Crystal & Symmetry & Case & Method & Remark & Result & observed \\
\hline
Ba2HfTiRh2As4 & C222 & - & DFT (LDA) & - & electronic DOS in a window of about ±0.2 eV centered on the Fermi energy 0.417 states/eV per atom & - \\
Bi2STeI2 & P3m1 & - & rVV10 & without LO-TO splitting & highest-frequency Γ mode without LO–TO splitting 213 cm⁻¹ & - \\
GaInBP$_3$ & P6$_3$mc & - & DFT-HSE06 & - & calculated band gap 0.68 eV & - \\
Ti$_2$ZrWN$_4$ & Pmm2 & - & mBEEF & - & calculated band gap 0.00 eV & - \\
Al$_2$NiAgTi$_2$ & P-6m2 & - & DFT-PBEsol & - & electronic DOS in a window of about ±0.2 eV centered on the Fermi energy 0.901 states/eV per atom; Voigt–Reuss–Hill shear modulus 56.73 GPa; Young's modulus (Voigt–Reuss–Hill average) 149.1 GPa; elastic constant C$_{11}$ 246.2 GPa; elastic constant C$_{12}$ 105.3 GPa; elastic constant C$_{13}$ 86.90 GPa & - \\
YZrP2 & R-3m & - & DFT-r2SCAN & - & bulk resistivity × MFP, basal plane 13.92 10⁻¹⁶ Ω m²; ρ$_0$ × λ (∥ c) 14.91 10⁻¹⁶ Ω m² & - \\
Zn$_5$HgS$_6$ & C222 & - & DFT-PBEsol & - & speed of sound (shear waves, polycrystal) 2.471 km s⁻¹; Debye temperature from elastic constants 303.1 K & - \\
TiW$_2$SiC$_4$ & P3m1 & +2% biaxial strain in the (0001) plane, other dimensions held & DFT-r2SCAN & - & electronic DOS in a window of about ±0.2 eV centered on the Fermi energy 0.484 states/eV per atom; E$_{strained}$ − E$_{unstrained}$ 14.11 meV/atom; mean in-plane stress (negative in compression) 8.810 GPa & - \\
GaRhZnTi & I-4m2 & - & DFT-HSE06 & doubtful: the gap is so narrow that the bands may be inverted & CBM effective mass 0.97 m_e & - \\
CuGaO2 & C2/m & - & GW (G0W0 from r²SCAN) & - & calculated band gap 2.28 eV & CuGaO2 (phase not stated): optical gap 3.6 eV (direct absorption edge, at F and L points) \\
InAl4Sb5 & I-4m2 & -2.4% biaxial strain in the (001) plane & HSE03 & - & calculated band gap 1.33 eV & - \\
Ag$_2$Sr$_2$PAs & P-6m2 & - & DFT-HSE06 & - & enthalpy of formation -0.86 eV/atom & - \\